{"formula": "4H-SiC", "sg": "P63mc", "case": "W on C's site, 4H polytype, hexagonal (h) C site, charge +2, W relaxed off the site, like an interstitial beside a vacancy", "xc": "DFT-HSE06", "remark": "from a small supercell, whose images affect the defect strongly", "tungsten–carbon separation for the 3rd to 4th closest C atoms in the combined coordination environment of W and its starting site [Å]": 2.38, "longitudinal spring constant between tungsten and its 3rd through 4th nearest carbon atoms among the neighbors of its relaxed and initial positions [eV/Å²]": 4.3, "interatomic distance between W and the 4th through 5th closest of the silicon atoms adjacent to it or to its unrelaxed position [Å]": 2.46, "W–Si bond-stretching force constant (4th to 5th closest Si atoms among the neighbours of W and of its original site) [eV/Å²]": 8.9, "interatomic distance between W and the 6th nearest of the silicon atoms neighboring it or its starting position [Å]": 3.29, "longitudinal spring constant between tungsten and its 6th nearest silicon atom among the neighbors of its relaxed and initial positions [eV/Å²]": -2.6}